Calculated properties

Calculations on an O atom (bonded to 3 Ga; 2.96 Å from the defect) at interstitial H (charge -1; as a hydroxyl; nearest metals Ga at 2.5 Å, Ga at 2.6 Å, Ga at 2.9 Å, Ga at 3.2 Å and Ga at 3.2 Å) in Ga$_2$O$_3$ in the amorphous phase with LAK on r2SCAN geometries (remark: such values missed their lab check; a learned potential made the glass; it may ionize in a larger cell; metals trap two of the electrons) yield a quadrupole coupling C_Q of ¹⁷O of 5.22 MHz.
With LAK on r2SCAN geometries, we obtain for an O atom (bonded to 1 Ga and 2 Zn; 3.12 Å from the defect) at interstitial H (charge +1; as a hydroxyl; nearest metals Zn at 2.4 Å, Zn at 2.4 Å, Zn at 2.4 Å, Zn at 2.7 Å and Ga at 2.7 Å) in a-GaZnO (Ga:Zn = 1:1) (remark: such values missed their lab check; a learned potential made the glass) a quadrupole coupling C_Q of ¹⁷O of 4.39 MHz.
With HSE06 on r2SCAN geometries, we obtain for an O atom (bonded to 3 In; 3.98 Å from the defect) at interstitial H (charge -1; as H on metal; nearest metals Zn at 1.6 Å, Zn at 1.7 Å, In at 2.9 Å, In at 2.9 Å and Zn at 3.0 Å) in amorphous In-Ga-Zn-O (In:Ga:Zn = 1:1:4) (remark: such values missed their lab check; a learned potential made the glass; usually not the lowest form at this charge) a quadrupole coupling C_Q of ¹⁷O of 4.23 MHz.
Calculations on an O atom (bonded to 4 In at 2.09 to 2.29 Å) in amorphous In-Zn oxide (In:Zn = 1:1) (defect-free, quenched sample 5) with r2SCAN with semicore states (remark: such values missed their lab check; a learned potential made the glass; the sign means little, as η is near 1) yield a quadrupole coupling C_Q of ¹⁷O of -2.71 MHz.